PBEsol predicts that RuCoPbO6 in P312 (-1.5% uniaxial strain along [0001]) has a volume per atom of 11.9 Å³ per atom. N12 gives FePt4PdAs in P4/mmm a magnetization M of 0.00 μB/atom. MS0 gives MnCo$_{2}$Zn$_{3}$ in Cmmm, no. 65 an electronic DOS in a window of about ±0.2 eV centered on the Fermi energy of 0.487 states/eV per atom, a spin polarization near the Fermi level of -48.30 % and a maximum site-projected spin moment of 3.467 μ_B. PBEsol gives WCu$_{8}$ in I4/mmm, no. 139 (cell parameters taken from WIr$_{8}$) an average nearest-neighbour interatomic distance of 2.677 angstrom and a mean bond length between the Cu site and its 12 nearest neighbours of 2.721 angstrom. vdW-DF-C09 gives NaCN in Cc, no. 9 (0.5 GPa) a volume per atom of 15.6 Å³ per atom. WC predicts that TaAs$_{2}$ in C2/m, no. 12 has a volume per atom of 17.8 Å³ per atom. r2SCAN gives Hg$_{2}$SnS$_{2}$Te in I4/mmm, no. 139 (1.5 GPa) a theoretical E$_{g}$ of 0.00 eV. MACE-MPA-0 (machine-learned potential) predicts that VFe$_{3}$ in Pm$\bar{3}$m, no. 221 has a lowest zone-centre optic mode frequency (negative when imaginary) of 138.9 1/cm. rev-vdW-DF2 predicts that NbVI$_{6}$ in P$\bar{3}$1m, no. 162 has a formation energy of -0.81 eV per atom. PBEsol gives Pd$_{2}$Co$_{3}$In$_{2}$ in C2/m, no. 12 an electronic DOS in a window of about ±0.2 eV centered on the Fermi energy of 0.982 states/eV per atom, a spin polarization near the Fermi level of -58.02 %, a G$_{H}$ of 37.08 GPa, a Hill Young's modulus E$_{H}$ of 102.8 GPa, a maximum site-projected spin moment of 1.580 μ_B and a Poisson's ratio (Hill) of 0.386. r2SCAN+D3(BJ) gives C$_{2}$N$_{2}$S$_{2}$Se in Pnma, no. 62 ((001)-plane biaxial strain: +3.6%, cell clamped out of plane) a hole effective mass m$_{h}$* harmonically averaged over directions of 2.668 mₑ, an energy relative to the unstrained structure of 3.889 meV atom⁻¹ and an average in-plane stress (σ$_{xx}$ + σ$_{yy}$)/2 (tensile > 0) of 0.815 GPa. DD-r2SCANH gives Al2SnS in I-42d a theoretical direct band gap of 1.949 eV.